Computed values

formula, symmetry, theory, bulk modulus B [GPa]
Ti₂₆La₄N₃₉, "C2/m, #12", DFT (r2SCAN), 168
Sn₁₁Ni₁₁Nb₉, "C2, #5", DFT (r2SCAN), 139
AlGeTe, R-3m, r²SCAN+D4, 30
TlPdPr, "P6̄2m, #189", DFT (r2SCAN), 84